Calculations on Cs2TeCl4I2 (No. 139) (pressurized to 1.5 GPa) with DFT (r2SCAN) yield a calculated band gap of 1.76 eV.

Calculations on B1 YN with DFT-LDA yield a calculated band gap of 0.00 eV. In the lab, it shows a band gap of 1.5 eV.

Calculations on PdTl2F6 (No. 225) (under uniaxial strain of -1.5% in the [110] direction) with DFT (PBEsol) (remark: without LO-TO splitting) yield a highest zone-center phonon of 586 cm-1.

With DFT (r2SCAN), we obtain for SnSe2 (No. 4) (remark: without LO-TO splitting) a highest zone-center phonon of 248 cm-1.